Simulation summary

Compound	Space group	System	Theory	Remark	Result
gaseous BH2(AsH3)	-	name: (arsine)dihydridoboron	binary-encounter-Bethe (BEB) theory on G0W0 levels//ωB97X-D3(BJ)	this method missed its lab check	maximum total electron-impact ionization cross section 8.83 Å²
monoclinic zirconium oxide	-	defect pair of a substitutional Ta impurity at the Zr site and a substitutional Mg impurity at the Zr site, charge -2, spin 1/2, about C1 symmetry, nucleus: O with 3 Zr at 2.13 to 2.27 Å and 1 Ta at 2.19 Å, 2.19 Å from the atom with the most spin	r²SCAN on HSE06 geometries	in a test radical the isotropic part was over 25% off the all-electron value	¹⁷O Fermi contact term -2.77 MHz; ¹⁷O anisotropic HFCC A_aniso (A∥ = A_iso + 2A_aniso) -3.56 MHz
bixbyite In2O3	Ia-3	Ga on In's site next to Si on In's site, charge +1, C1 symmetry, atom: the defect's Si, with 4 O as neighbours	r²SCAN	-	on-site IFC along the stiffest principal axis (rest of the lattice fixed) 34.7 eV/Å²; self-force constant along the middle principal axis with the rest of the lattice frozen 32.4 eV/Å²; on-site IFC (softest axis, other atoms fixed) 28.1 eV/Å²
B adatom on single-layer 1T-ZrS2	-	-	rev-vdW-DF2	the same calculation in r2SCAN+rVV10 missed its lab check on barriers	minimum activation energy for surface diffusion by hopping 0.654 eV
non-crystalline In–Ga–Zn oxide with [In]:[Ga]:[Zn] = 3:1:1	-	Zn atom (bonded to 4 O; 3.83 Å from the defect) at interstitial H (charge -1; as H on metal; nearest metals In at 1.9 Å, In at 1.9 Å, Ga at 3.2 Å, Ga at 3.3 Å and Ga at 3.3 Å)	r²SCAN	such values missed their lab check; a learned potential made the glass; usually not the lowest form at this charge	⁶⁷Zn NMR quadrupolar coupling parameter C_Q 14.2 MHz; EFG asymmetry parameter η 0.52
Ta(NtBu)(NEt2)3 adsorbed on bare GaAs(110)	-	adsorbed without dissociation, 0.55/nm²	r²SCAN+rVV10	this method missed its lab check	adsorption energy (negative if bound) -1.49 eV
V_O near the SiO2/Ge(001) interface	-	2.8 Å into the amorphous SiO2 from interface 2, at a site bonded to 2 Si, Fermi level at the VBM of Ge, against O2 molecules	HSE06	one site in one model; not checked against measurements	defect formation energy in charge state +1 7.21 eV; defect formation energy in charge state 0 5.40 eV
P21/c monoclinic phase of ZrO2 with Ba dopants on 6.25% of cation sites and Nb co-dopants on 12.5%	-	relaxed lattice parameters and positions (zero stress), one Zr26Nb4Ba2O64 SQS, no configurational averaging	r²SCAN+rVV10	-	mean static dielectric constant at fixed strain 24.0; smallest eigenvalue of the static εr tensor at zero strain change 18.4; intermediate principal component of the static permittivity tensor (clamped) 26.0; maximum principal static dielectric constant, strain-clamped 27.7
Mo2N	I41/amd	interstitial Li	optB86b-vdW on r²SCAN geometries	not checked against measurements; the host's order may not be its lowest; the perfect host can distort, which makes this less sure	heat of solution of Li from bulk lithium 3.17 eV
low-density a-InGaZnO4 model with ρ = 4.75 g·cm⁻³	-	O atom (bonded to 2 In, 1 Ga and 1 Zn; 2.75 Å from the defect) at an O vacancy holding two H (charge 0; as two H on metals; the missing O was bonded to 1 In and 3 Zn; nearest metals Zn at 1.8 Å, In at 1.9 Å, Zn at 2.0 Å, Zn at 3.2 Å and Zn at 3.2 Å)	r²SCAN	not checked against measurements; a learned potential made the glass; includes a lasting rearrangement of the glass; with the core hole its sign may differ	O 1s binding energy shift in the initial-state approximation, relative to the O mean in the pristine film 0.24 eV; defect-induced initial-state shift in the O 1s binding energy of the same atom -0.10 eV
In_i in amorphous MoN	-	geometry-optimized from the largest cavities, site average	PBEsol on r²SCAN geometries	the same calculation in r2SCAN missed its lab check; a learned potential made the glass; some hops end in hardly any well; other atoms move most in some hops; single hops understate the barrier to diffusion	lowest barrier for a single hop 1.77 eV; solution energy at the transition state of the lowest-barrier hop (bulk In reference) 2.91 eV
single-layer SnS-type PbGeTe2 with upper Ge/Te and lower Pb/Te atoms	-	polar shift rotated to zigzag, polar-phase lattice parameters	r²SCAN+rVV10	not checked against measurements	total energy with respect to the polar structure 92.74 meV per 4-atom cell
bare Co(0001)	-	Cl atom (in Cl4W; bonded to W, and to Co of the surface; one of 2 alike) of reacted WCl6 (split into Cl4W (on Co) and 2 × Cl (on Co)), coverage 1.19 per nm²	RPBE ΔSCF on r²SCAN+rVV10 geometries	its lab check passed, but had no case like this; other products may be lower	Cl 2p3/2 binding energy (referenced to the Fermi level, calibrated to one measured line) 198.58 eV
amorphous In-Ga-Zn oxide (In:Ga:Zn = 1:2:1)	-	Zn atom (bonded to 4 O; 3.50 Å from the defect) at interstitial H (charge -1; as H on metal; nearest metals Ga at 1.7 Å, In at 2.1 Å, Zn at 3.5 Å, Ga at 3.6 Å and Ga at 3.8 Å)	HSE06 on r²SCAN geometries	such values missed their lab check; a learned potential made the glass; usually not the lowest form at this charge; includes a lasting rearrangement of the glass	⁶⁷Zn NMR quadrupolar coupling parameter C_Q 23.8 MHz
polar Pca2₁ ZrO2 with cation-site fractions of 3.12% Ba and 3.12% Mo	-	zero stress, single Zr30BaMoO64 SQS, homogeneous polarization switching via Pbcm, O ions crossing the cation planes	r²SCAN+rVV10	not checked against measurements	polarization switching barrier 116.2 meV per formula unit; total energy change on polarization reversal with the dopant configuration frozen 1.1 meV per formula unit; spontaneous polarization Ps (half the switched charge along c) 67.4 μC/cm2
amorphous oxide of In and Zn in the atomic ratio 2:1	-	In atom (bonded to 5 O; 3.40 Å from the defect) at interstitial H (charge +1; as a hydroxyl; nearest metals In at 2.7 Å, In at 2.8 Å, Zn at 2.8 Å, In at 2.9 Å and In at 3.1 Å)	LAK on r²SCAN geometries	such values missed their lab check, which had only other elements; a learned potential made the glass	C_Q(¹¹⁵In) 274 MHz
reaction chd* → cyclo[CH2CHCHCHCHCH]* + H* on Rh(111) precovered with 1.9 (Cp) per nm²	-	1.57 nm² cell, chd: 1,3-cyclohexadiene	harmonic transition-state theory on r²SCAN+rVV10//rev-vdW-DF2	the same calculation in rev-vdW-DF2 missed its lab check on clean surfaces' barriers; any barrier to entering the layer is left out; the slab's lower magnetic state isn't used; may be too fast, as any rise to the separated fragments isn't counted	log₁₀ of the reaction probability per gas-surface collision at 300 °C, without blocking by the layer 0.0
non-crystalline Ta2O5	-	reaction Ta-O + CH3OH → Ta-OCH3 + H-O of one molecule with one Ta-O bond, for one representative 2.03 Å Ta–O bond, attacked Ta coordinated by 6 O, leaving O by 3 Ta, at 130° and 135° to the breaking bond	r²SCAN+rVV10	this method missed its lab check on reaction energies; a learned potential made the glass; other bonds change too; the search is unsure in glasses with a metal; the attacked bond doesn't fully break	Gibbs free energy of reaction at 25 °C with each gas at 1 bar 1.71 eV; Gibbs free energy of reaction at 400 °C with each gas at 1 bar 2.49 eV; Gibbs free energy of reaction at 900 °C with each gas at 1 bar 3.49 eV
polar Pca2₁ HfO2 with cation-site fractions of 3.12% Ca and 3.12% W	-	stress-free, one Hf30CaWO64 SQS, most favourable unconstrained ferroelectric reversal path identified in a cell of 32 f.u.	HSE06 on r²SCAN+rVV10 geometries	not checked against measurements; its saddle is one of uniform reversal	polarization switching barrier 49.1 meV per formula unit
acetic acid adsorbed on AlN(10-10), with one NH2 on each top Al and one H on each top N	-	adsorbed without dissociation, 1.08/nm²	r²SCAN+rVV10	at best metastable, as a reacted form is lower in r2SCAN+rVV10	length of the shortest O-H···N H-bond, measured from the adsorbate H atom to the acceptor 1.60 Å; maximum adsorption-induced O–H bond length change 0.079 Å; maximum adsorption-induced C–O bond length change -0.020 Å; largest change in C-C bond length on adsorption 0.006 Å
interstitial C near the interface of nitrided SiO2 on the polar faces of 4H-SiC	-	2.2 Å into the amorphous SiO2 from interface 2, the C face, (000-1), of 4H-SiC against nitrided SiO2, bonded to 1 O + 1 Si at charge +2, bonded to 1 O + 2 Si at charge -2	HSE06	one site in one model; its rebonding leaves an atom further out short of a bond; the defect moves or rebonds away from this site; this method missed its lab check	C-13 Fermi-contact coupling constant of the atom with the highest spin density, charge state -1 65.9 MHz
hexagonal lanthanum(III) oxide	P-3m1, no. 164	defect pair of an O interstitial and a substitutional Si impurity at the La site, charge +2, spin 1/2, about Cs symmetry, nucleus: O with 1 O at 1.32 Å and 2 La at 2.59 Å, part of the defect and with the most spin	HSE06	-	atomic p spin population ρp (PAW sphere) 0.474 electrons
wurtzite gallium(III) nitride	-	defect pair of a substitutional Mn impurity at the Ga site and a substitutional Al impurity at the Ga site, charge +1, spin 3/2, about C1 symmetry, nucleus: N with 1 Mn at 1.88 Å and 3 Ga at 2.00 to 2.01 Å, 1.88 Å from the atom with the most spin	PBEsol on HSE06 geometries	-	isotropic hyperfine parameter A_iso of ¹⁴N -1.98 MHz; dipolar hyperfine coupling T of ¹⁴N (A∥ = A_iso + 2T) -1.37 MHz; ¹⁴N nuclear quadrupole coupling constant 0.88 MHz; ∫(ρ↑ − ρ↓) dV over the atom's Voronoi cell -0.001 electrons
the reaction Si3H8* → SiH3SiH2SiH2* + H* on Si-terminated PtSi(011) (axes b < a < c) precovered with 5.1 F per nm²	-	1.58 nm² cell	optB88-vdW//rev-vdW-DF2	the same calculation in rev-vdW-DF2 missed its lab check on clean surfaces' barriers	reverse reaction barrier with respect to separately adsorbed products 0.35 eV
gaseous SeH(vinyl)	-	name: hydrido(vinyl)selenium	binary-encounter-Bethe (BEB) theory on G0W0 levels//ωB97X-D3(BJ)	this method missed its lab check	maximum total electron-impact ionization cross section 10.0 Å²
the reaction Si2Cl6* → 2 SiCl3* on Si-terminated tetragonal MoSi2(112) precovered with 3.2 PF3 per nm²	-	1.24 nm² cell	harmonic transition-state theory on rev-vdW-DF2	this method missed its lab check on clean surfaces' barriers; an adsorbed state may be short-lived; a lower path may have been missed; only an estimate, as no saddle converged; may be too fast, as any rise to the separated fragments isn't counted	decadic logarithm of the forward rate coefficient in s⁻¹ at 200 °C 6.5; decadic logarithm of the forward rate coefficient in s⁻¹ at 300 °C 7.4; decadic logarithm of the forward rate coefficient in s⁻¹ at 400 °C 8.1
amorphous In-Ga oxide (In:Ga = 1:2)	-	O atom (bonded to 2 In and 2 Ga; 3.98 Å from the defect) at interstitial H (charge -1; as H on metal; nearest metals Ga at 1.5 Å, Ga at 2.8 Å, Ga at 3.0 Å, Ga at 3.3 Å and In at 3.4 Å)	HSE06 on r²SCAN geometries	such values missed their lab check; a learned potential made the glass; usually not the lowest form at this charge; the sign means little, as η is near 1	C_Q (e²qQ/h) of ¹⁷O -3.94 MHz
interstitial F at the coincidence interface of tetragonal MoSi2(110) with two sheets of graphene	-	area per solute 0.71 nm², commensurate at 4:13 surface cells, twist angle of 13.9°, in-plane strains of 2.1% and 1.8% in the graphene	r²SCAN+rVV10	the same calculation in r2SCAN missed its lab check; an idealized interface, with no sites tried inside the graphene	Rice-Wang strengthening potency per solute atom for solute remaining on graphene after fracture (negative for an embrittler) 2.43 eV; change in the ideal work of adhesion per unit area, solute on the graphene fracture surface 0.55 J/m^2
N on O's site near the interface of amorphous Al2O3 on amorphous InGa3Zn2O8	-	2.5 Å into the amorphous InGa3Zn2O8 from interface 1	r²SCAN	one site in one model; a metastable level in HSE06; the glass itself may hold the carrier; includes a wider rearrangement of the stack; an unsure charge correction; the same calculation in HSE06 missed its lab check	thermodynamic charge-state transition energy (+4/+3) measured from the valence band top of amorphous InGa3Zn2O8 1.14 eV; thermodynamic charge-state transition energy (+3/+2) measured from the valence band top of amorphous InGa3Zn2O8 1.11 eV; thermodynamic charge-state transition energy (+2/+1) measured from the valence band top of amorphous InGa3Zn2O8 1.59 eV
amorphous oxide of Ga and Zn in the atomic ratio 1:5	-	O atom (bonded to 4 Zn; 3.91 Å from the defect) at interstitial H (charge +1; as a hydroxyl; nearest metals Zn at 2.4 Å, Ga at 2.5 Å, Zn at 2.6 Å, Zn at 2.6 Å and Zn at 2.8 Å)	r²SCAN	such values missed their lab check; a learned potential made the glass; includes a lasting rearrangement of the glass; the sign means little, as η is near 1	C_Q (e²qQ/h) of ¹⁷O -2.33 MHz; EFG asymmetry parameter η 0.97
non-crystalline In–Ga–Zn oxide with [In]:[Ga]:[Zn] = 1:3:6	-	Zn atom (bonded to 3 O; to 4 O without the defect; 2.57 Å from the defect) at an O vacancy holding two H (charge +2; as one H on metal and a hydroxyl; the missing O was bonded to 2 Ga and 1 Zn; nearest metals Ga at 1.8 Å, Ga at 1.9 Å, Zn at 2.6 Å, Zn at 3.2 Å and Ga at 3.4 Å)	LAK on r²SCAN geometries	such values missed their lab check; a learned potential made the glass	⁶⁷Zn NMR quadrupolar coupling parameter C_Q 57.0 MHz
near-interface O vacancy in HfO2/GaN(0001)	-	3.9 Å into amorphous HfO2 from interface 2 (N face, (000-1), of GaN), site bonded to 4 Hf	HSE06	one site in one model; a metastable level; this method missed its lab check	Et − Ev (+1/0), GaN 2.67 eV; energy from the +1/0 defect transition level up to the GaN CBM 0.54 eV; thermodynamic charge-state transition energy (+1/0) measured from the valence band top of amorphous HfO2 3.55 eV; CTL (+1/0) depth below the a-HfO2 CBM 2.01 eV